Computed values

RhRuScTe2Zr [P21/m] by r²SCAN -> G-modulus 53 GPa, modulus of elasticity 140 GPa
HfTaC2 [R-3m] by r²SCAN -> mean atomic volume 11.7 Å3/atom